PBE predicts that GeSc2TeS3 (Imm2) (remark: doubtful: it includes the strain energy of another functional's geometry) has an energy of mixing from GeSc2Te4 and GeSc2S4 in the I-4m2 structure of 94.44 meV/atom. MACE-MPA-0 (machine-learned potential) predicts that GeSc2Te2S2 (I-4m2) (remark: doubtful: the cell and its end members may not have kept one structure) has an energy of mixing from GeSc2Te4 and GeSc2S4 in the I-4m2 structure of 141.8 meV/atom.